{"formula": "SiHCl2* ⟶ SiHCl* + Cl* dissociation on the mixed Ru/Si-terminated (110) facet of RuSi (CsCl type)", "xc": "rev-vdW-DF2", "remark": "this method missed its lab check", "activation barrier from the adsorbed reactant [eV]": 0.73}
{"formula": "the reaction N2H4* → 2 NH2* on Mo(110) precovered with 1.1 PhEt per nm²", "case": "1.75 nm² cell, PhEt: ethylbenzene", "xc": "r²SCAN+rVV10//rev-vdW-DF2", "remark": "the same calculation in rev-vdW-DF2 missed its lab check on clean surfaces' barriers", "activation barrier from the adsorbed reactant [eV]": 0.41, "reverse activation barrier from the separately adsorbed products [eV]": 3.31}
{"formula": "the reaction Rh(CO)* → Rh* + CO* on Rh(211)", "xc": "rev-vdW-DF2", "remark": "this method missed its lab check", "activation barrier from the adsorbed reactant [eV]": 0.23}
{"formula": "reaction Ru(cyclo[C(CHCH3)CHCHCHCH])(EtCp)* → Ru(EtCp)* + cyclo[C(CHCH3)CHCHCHCH]* on Ru(0001)", "xc": "RPBE//rev-vdW-DF2", "activation barrier from the adsorbed reactant [eV]": 0.18}
{"formula": "surface reaction CH3Cl* → CH3* + Cl* on the Si-terminated PtSi(011) surface (axes b < a < c)", "xc": "r²SCAN+rVV10//rev-vdW-DF2", "remark": "the same calculation in rev-vdW-DF2 missed its lab check", "activation barrier from the adsorbed reactant [eV]": 0.42, "energy of the transition state relative to the gas-phase reactant [eV]": 0.00}
{"formula": "PF2O* → PF2* + O* on Co(0001)", "xc": "r²SCAN+rVV10//rev-vdW-DF2", "remark": "the same calculation in rev-vdW-DF2 missed its lab check", "activation barrier from the adsorbed reactant [eV]": 1.26}
{"formula": "decomposition of adsorbed SiClF2 to adsorbed SiClF and adsorbed F on the silicon-terminated (10-11) face of hexagonal MoSi2", "xc": "rev-vdW-DF2", "remark": "this method missed its lab check", "activation barrier from the adsorbed reactant [eV]": 0.06}
{"formula": "the reaction CCHCHCHCHC* → CCHCHCCHC* + H* on Si-terminated C54-TiSi2(111)", "xc": "optB88-vdW//rev-vdW-DF2", "remark": "the same calculation in rev-vdW-DF2 missed its lab check; the surface itself rearranges; the barrier may be far too high, as the path may not begin at the reactant's lowest pose", "activation barrier from the adsorbed reactant [eV]": 1.31}
{"formula": "HN(CH3)2* → N(CH3)2* + H* on Ir(111)", "xc": "RPBE//rev-vdW-DF2", "activation barrier from the adsorbed reactant [eV]": 1.18, "energy of the transition state relative to the gas-phase reactant [eV]": 0.64}
{"formula": "SiH3OC(CH3)(CHC(CH3)(O))(ads) → SiH2OC(CH3)(CHC(CH3)(O))(ads) + H(ads) on NiSi2(111) (Si-terminated)", "xc": "RPBE//rev-vdW-DF2", "remark": "a lower, chelated state may have been missed", "activation barrier from the adsorbed reactant [eV]": 0.84}